In2S5 [C2/m]; r2SCAN+rVV10; total magnetic moment per atom: 0.0 μB per atom